crystal	case	functional	remark	result
hydroxyl-terminated monoclinic HfO₂ (1̄11) (terminal OH: 2.3 nm⁻², bridging OH: 2.3 nm⁻², H₂O: 2.3 nm⁻²)	C atom (bonded to H, N and C; one of 2 alike) of intact adsorbed pyridine, coverage 0.76 × 10¹⁴ cm⁻²	r²SCAN ΔSCF on r²SCAN+rVV10 geometries	not checked against measurements	ΔBE(C 1s) relative to C bonded to H, N and C in gaseous pyridine -0.28 eV; initial-state part of the C 1s shift (relative to C bonded to H, N and C in gaseous pyridine) 0.99 eV; final-state (screening) part of the C 1s shift (relative to C bonded to H, N and C in gaseous pyridine) -1.27 eV
Ru(0001), with a full layer of H in fcc hollows	C atom (in C16H40N4Ta, which has no bond to the surface; bonded to 3 H and C; one of 9 alike) of reacted Ta(NtBu)(NEt2)3 (turned into C16H40N4Ta (with H from the slab, with no bond to the surface)), coverage 0.63 per nm²	r²SCAN ΔSCF on r²SCAN+rVV10 geometries	not checked against measurements; other products may be lower; the hole is probably overscreened in this small cell	core-level C 1s binding-energy shift (relative to C bonded to 3 H and C in gaseous Ta(NtBu)(NEt2)3, a mean over 9 such atoms, after adding the adsorbate-free surface's work function) 0.58 eV; final-state (screening) part of the C 1s shift (relative to C bonded to 3 H and C in gaseous Ta(NtBu)(NEt2)3, a mean over 9 such atoms, after adding the adsorbate-free surface's work function) -1.36 eV
bare AlN(101̄0) surface	C atom (in C5H2F5O2; bonded to H and 2 C, and to N of the surface) of reacted hexafluoroacetylacetone (enol) (split into C5H2F5O2 (on Al and N) and F (on Al)), coverage 1.08 × 10¹⁴ cm⁻²	HSE06 ΔSCF on r²SCAN+rVV10 geometries	not checked against measurements; other products may be lower	ΔE_B(C 1s) relative to C bound to H and 2 C in gaseous H(hfac) -0.13 eV
clean W(110) surface	C atom (in C6H15NSi; bonded to 3 H and C; one of 3 alike) of reacted SiH3(NiPr2) (split into C6H16NSi (on W) and H (on W)), coverage 0.88 × 10¹⁴ cm⁻²	PBEsol ΔSCF on r²SCAN+rVV10 geometries	not checked against measurements; other products may be lower; the hole is probably overscreened in this small cell; a charge-transfer final state, so the main line may lie higher	E_B(C 1s) + Φ(adsorbate-free surface) − E_B(C 1s, C bonded to 3 H and C in SiH₃(NiPr₂) gas) -0.25 eV
bare β-Ga2O3(010)	C atom (bonded to 3 H and N; one of 2 alike) of intact adsorbed SiMe3(NMe2), coverage 0.73 per nm²	r²SCAN ΔSCF on r²SCAN+rVV10 geometries	not checked against measurements; the surface is metastable, as it has a lower form	C 1s binding energy shift vs. C bound to 3 H and N in gas-phase DMATMS 0.44 eV; initial-state C 1s binding-energy shift vs. C bound to 3 H and N in gas-phase (dimethylamino)trimethylsilane (DMATMS) 1.60 eV; C 1s final-state shift relative to C bonded to 3 H and N in gas-phase DMATMS -1.16 eV
α-cristobalite SiO2(101) with 4.9 single silanols per nm²	C atom (in a molecule with no bond to the surface; bonded to 2 H and 2 C; one of 2 alike) of intact adsorbed BuSH, coverage 0.61 per nm²	HSE06 ΔSCF on r²SCAN+rVV10 geometries	not checked against measurements	core-level C 1s binding-energy shift (relative to C bonded to 2 H and 2 C in gaseous BuSH, the lower in binding energy of 2 such) -0.44 eV
silicon (100) surface in the 2×1 reconstruction with one hydrogen atom bonded to each dimer atom	C atom (in a molecule with no bond to the surface; bonded to 3 H and N; one of 10 alike) of intact adsorbed Ta(NMe2)5, coverage 0.85 × 10¹⁴ cm⁻²	HSE06 ΔSCF on r²SCAN+rVV10 geometries	not checked against measurements	ΔE_B(C 1s) relative to C bonded to 3 H and N in the free Ta(NMe2)5 molecule -0.95 eV
SiO2 on the polar faces of 4H-SiC	C atom (bonded to 1 H at 1.09 Å and 3 Si at 1.99 to 2.01 Å; 3.7 Å from the defect's centre; 0.5 Å into the amorphous SiO2 from the interface at the Si face (0001) of 4H-SiC) at an O vacancy (charge 0; 2.7 Å into the amorphous SiO2 from the interface at the Si face (0001) of 4H-SiC) in a stack	PBEsol ΔSCF on HSE06 geometries	atoms' shifts narrowly missed their lab check; one small model of the interface	C 1s chemical shift relative to the same atom in the absence of the defect 0.02 eV; initial-state contribution to the C 1s core-level shift relative to the same atom without the defect 0.03 eV; core-hole screening contribution to the C 1s shift with respect to the same atom in the absence of the defect -0.01 eV
TiO₂(101) (anatase, clean surface)	C atom (bonded to 2 O and C) of intact adsorbed acetic acid, coverage 0.86 × 10¹⁴ cm⁻²	HSE06 ΔSCF on r²SCAN+rVV10 geometries	not checked against measurements; less sure, as electrons probably drifted into a level that the hole pulls down	ΔE_B(C 1s) relative to C coordinated by 2 O and one C in AcOH gas -0.22 eV
(0001)-oriented α-Al₂O₃ with its surface hydroxylated to 15.3 bridging OH per nm²	C atom (in C6H18N3Zr; bonded to 3 H and N; one of 6 alike) of the adsorbed product of the step O-H* + Zr(NMe2)4 → O-Zr(NMe2)3* + HNMe2, coverage 0.73 × 10¹⁴ cm⁻²	HSE06 ΔSCF on r²SCAN+rVV10 geometries	not checked against measurements; the product may have lower forms	C 1s core-level binding-energy shift relative to C bonded to 3 H and N in gaseous Zr(NMe2)4, averaged over 8 such atoms -1.53 eV
clean Rh(111) surface	C atom (bonded to H, 2 C and Ru; one of 4 alike) of intact adsorbed Ru(EtCp)2, coverage 1.01 × 10¹⁴ cm⁻²	r²SCAN ΔSCF on r²SCAN+rVV10 geometries	not checked against measurements; partly dissociated, with a bond stretched by over 18%	core-level C 1s binding-energy shift (relative to C bonded to H, 2 C and Ru in gaseous Ru(EtCp)2, a mean over 4 such atoms, after adding the adsorbate-free surface's work function) -0.01 eV; initial-state part of the C 1s shift (relative to C bonded to H, 2 C and Ru in gaseous Ru(EtCp)2, a mean over 4 such atoms, after adding the adsorbate-free surface's work function) 2.13 eV; final-state (screening) part of the C 1s shift (relative to C bonded to H, 2 C and Ru in gaseous Ru(EtCp)2, a mean over 4 such atoms, after adding the adsorbate-free surface's work function) -2.14 eV
β-Si3N4(0001) with 6.0 NH2 and 6.0 NH per nm²	C atom (in a molecule with no bond to the surface; bonded to 3 H and N; one of 6 alike) of intact adsorbed SiH(NMe2)3, coverage 0.67 per nm²	PBEsol ΔSCF on r²SCAN+rVV10 geometries	not checked against measurements	C 1s binding energy shift with respect to C bound to 3 H and one N in gaseous tris(dimethylamino)silane -1.06 eV
4H-SiC	complex formed by substitutional nitrogen on the carbon site and substitutional aluminum on the silicon site, 4H polytype, charge 0, on the Si site with 4 C at 1.88 to 1.89 Å and the C site with 4 Si at 1.88 to 1.90 Å, atom: C with 3 Si at 1.84 to 1.86 Å and 1 Al at 1.96 Å, 2.0 Å from the defect	HSE06 ΔSCF on r²SCAN geometries	such values missed their lab check	carbon 1s core-electron binding energy minus its value at the same site in the defect-free lattice -0.62 eV; C 1s core-level shift with respect to the site-averaged pristine bulk value -0.64 eV